Simulation summary

| formula | space group | system | method | remark | computed band-gap energy [eV] |
|---|---|---|---|---|---|
| FeLaSrBaO6 | F-43m, no. 216 | - | DFT (PBEsol) | not the ground state | 0.39 |
| GaIr2Mn | Fm-3m, no. 225 | - | DFT (LDA) | - | 0.00 |
| ZnAt2 | I-42d, no. 122 | - | hybrid DFT (HSE06) | - | 2.85 |
| TaMoCo5Ru | P4/mmm | - | DFT (r2SCAN) | - | 0.00 |
| C12H12Se4 | C2/m, no. 12 | at 4.5 gigapascals | HSE06+D3 | - | 1.98 |
| PdBaF5 | Immm, no. 71 | - | PBEsol+DMFT | - | 0.69 |
| CaC4O4 | I41/amd | +1.6% uniaxial strain along [100], other dimensions held | hybrid DFT (HSE06) | - | 5.53 |
| Zn6HgCdTe8 | Cm, no. 8 | uniaxially strained by +3% along [010] | hybrid DFT (HSE06) | - | 1.42 |
| Mo2Ba4SO7 | C2/m, no. 12 | - | hybrid DFT (HSE06) | doubtful: a missing or small moment may come from starting with too little spin, or none | 0.00 |
| zirconium molybdate | C2/m, no. 12 | uniaxially strained by +0.8% along [001] | DFT (r2SCAN) | - | 3.32 |
| Ru6FeW | P4/mmm, no. 123 | shear strain of +2.25% between the [001] and [110] directions | hybrid DFT (HSE06) | not the ground state | 0.00 |
| C6H8Al2O4 | P-1, no. 2 | at 6 gigapascals | LC-ωPBE | - | 8.62 |